| Crystal | Space group | Method | Remark | Average altermagnetic spin splitting (HSE06) [eV] |
|---|---|---|---|---|
| BaMn2OS2 | P4/mmm | a test of r²SCAN+rVV10's magnetic order (no splitting calculated) | - | 0.000 |
| Fe2ReO6 | P42/mnm, tetragonal | a study of an altermagnet's splitting in HSE06 (with r²SCAN's k-mesh correction) | - | 0.119 |
| Mg2ScCr3O8 | C2, monoclinic | a test of r²SCAN's magnetic order (no splitting calculated) | - | 0.000 |
| Zn2InCr3O8 | C2, monoclinic | a test of r²SCAN's magnetic order (no splitting calculated) | - | 0.000 |
| Fe4SiO5(PO4)F | Cc | a test of r²SCAN+U's magnetic order (no splitting calculated) | - | 0.000 |
| CoO | C2221 | a test of r²SCAN+U's magnetic order (no splitting calculated) | - | 0.000 |
| CsVCl3 | P63/mmc | a test of r²SCAN+U+rVV10's magnetic order (no splitting calculated) | - | 0.000 |
| NiSbO3F | Cc | a test of r²SCAN+U's magnetic order (no splitting calculated) | - | 0.000 |
| Ca2V3O5 | P42/m, tetragonal | a test of r²SCAN's magnetic order (no splitting calculated) | - | 0.000 |
| Co2TeO6 | P42/mnm, tetragonal | a test of r²SCAN+rVV10's magnetic order (no splitting calculated) | - | 0.000 |
| NaCoF4 | P21/c | a test of r²SCAN+U's magnetic order (no splitting calculated) | - | 0.000 |
| PbReO3 | Imma, orthorhombic | a study of an altermagnet's splitting in HSE06 (with r²SCAN's k-mesh correction) | - | 0.057 |
| Mn2ClF3 | Imm2, orthorhombic | a study of an altermagnet's splitting in HSE06 (with r²SCAN+U's k-mesh correction) | from a coarse k-mesh | 0.046 |
| Cs2Cr2Cl5F | Cc, monoclinic | a study of an altermagnet's splitting in HSE06 (with r²SCAN+U+rVV10's k-mesh correction) | from a coarse k-mesh | 0.057 |
| NaCrF3 | Cc | a test of r²SCAN's magnetic order (no splitting calculated) | - | 0.000 |
| NiMnO3 | R3c, rhombohedral | a test of r²SCAN+U's magnetic order (no splitting calculated) | - | 0.000 |